Computed values

According to derived from G₀W₀@r2SCAN, Nowotny–Juza LiNZn (start: r²SCAN) has a distance of the one-shot GW band gap from 1.7 eV of 0.22 eV. According to derived from G₀W₀@r2SCAN, AsBrSn (P-3m1, trigonal) (start: r²SCAN) has a distance of the one-shot GW band gap from 1.7 eV of 0.08 eV. According to derived from G₀W₀@r2SCAN, Ag3HS2 (R-3m, rhombohedral) has a distance of the one-shot GW band gap from 1.7 eV of 0.97 eV. At the derived from G₀W₀@r2SCAN level, CdIn2Te4 (I-42m) (start: r²SCAN) shows a distance of the one-shot GW band gap from 1.7 eV of 0.12 eV.